OFR2 predicts that a neutral missing Ca atom (v_Ca) (16-fold site) in monoclinic Al₂Pt₇Ca₃ in C2/m (periodic cell with 36 atoms) (remark: doubtful: a label or description may not fit the structure that was computed) has a density of states within about 0.4 eV of the Fermi level of 0.448 states/eV per atom.
DFT-HSE06 predicts that Ta4NbFe in C2/m has a density of states within about 0.4 eV of the Fermi level of 0.756 states/eV per atom, a spin polarisation near the Fermi level of -12.67 %, a largest spin moment on one atom of 2.754 μB and an energy of mixing from Ta5Fe and Nb5Fe in the C2/m structure of -18.99 meV/atom.